First-principles data

formula  space group  functional  atomic volume [A^3/atom]
V₁₁Sb₉O₄₀  P1̄  r2SCAN+U  10.9
CsGd₃CCl₆  C2/m  r2SCAN+rVV10  26.5
YSc5Zn4  P4/mmm  r²SCAN  20.6
MnInTaO6  P42nm  r2SCAN+U  11.2
Y6AgIn3  P21/m  r²SCAN  27.3
Y₃Au₄Si₄  Immm  r²SCAN  19.0
Sr₂Pd₄SnSb₃  P4̄m2  r²SCAN  23.3
C₁₀H₁₈CuN₆S₂  P1̄  r2SCAN+rVV10  9.1